Th2MoC2 (space group C2/m, no. 12)
functional: DFT-r2SCAN
ρ: 10.36 g/cm^3
formation energy ΔEcp relative to the most competing phases: 73 meV atom⁻¹
E_coh: 6.83 eV/atom
electronic DOS g(EF): 0.49 per eV per atom

InF3 (space group Pm-3m, no. 221)
functional: DFT-r2SCAN
ρ: 4.03 g/cm^3
formation energy ΔEcp relative to the most competing phases: 18 meV atom⁻¹
E_coh: 4.05 eV/atom
expt.: InF3 (R-3c): cohesive energy = 4.31 eV per atom (heats of formation); InF3 (hexagonal, R-3c): density = 4.39 g/cm³ (298 K)